* ZrO₂ (polar orthorhombic, No. 29) doped with Sc and Mo on 6.25% and 3.12% of the cation sites respectively, 0 GPa, Zr₂₉Sc₂MoO₆₄ quasirandom supercell, single configuration: r2SCAN+rVV10 mean bond length of Sc 2.150 Å
* perovskite cell of 8 CaTiO₃ units with co-substitution of 4 Ca by La and 4 Ti by Sc, one special quasirandom structure, stress-free, space group P1: r2SCAN+rVV10 (remark: not checked against measurements) mean bond length of Sc 2.077 Å, shortest bond of Sc 2.008 Å, effective coordination number of Sc 5.9, largest displacement of Sc from its ideal site 0.08 Å, largest displacement of O from its ideal site 0.65 Å